orthorhombic KAuPo [Pmma, No. 51] | HSE06 with spin-orbit coupling | band gap by HSE06 with spin-orbit coupling: 0.74 eV | inversion energy by HSE06 (negative if inverted): 0.94 eV | topological band gap by HSE06: 0.00 eV
Li2HfN2 [P-3m1], temperature: 300, carriers: holes, doping: 19 | derived from HSE06 and from r²SCAN's bands with HSE06's correction to the gap (with spin-orbit coupling) | calculated band gap with spin-orbit coupling: 2.92 eV
hexagonal SrPd₅ [P6/mmm, No. 191] | PBEsol | density: 9.49 g/cm³ | states at Fermi level: 0.88 per eV per atom; vs measured: density 9.266 g/cm³ (Cu5Ca type)
AgBr [Cmmm] | r²SCAN, of the electrons alone | refractive index: 2.315 | birefringence: 0.152; vs measured: AgBr (Fm-3m): refractive index 2.25 (printed as n_e)